PET-MAD-S 1.6 (machine-learned potential) predicts that Ti₆TaSiC₄ (P-6m2, hexagonal) has a V/N of 12.6 Å3/atom.